Compound & Symmetry & Method & Result \\
\hline
Ag$_{2}$HfF$_{7}$ & C2/c & DFT (r2SCAN) & density of states effective mass for electrons 4.1 m_e; effective density of states at the conduction band edge at 300 K 2.1e+20 per cm³; energy of the next same-spin conduction band above the lowest conduction band 0.00 eV; energy separation to the opposite-spin conduction band minimum 3.45 eV; m$_{h}$* 6.4 m_e; hole density-of-states effective mass 4.0 m_e \\
KTl$_{2}$BS$_{3}$ & P2$_{1}$/m & r²SCAN+rVV10 & hole mass along an axis tilted 12° from [10$\bar{1}$] 0.36 m_e; m*$_{h}$,b 0.66 m_e; hole mass along an axis tilted 23° from [101] 4.5 m_e \\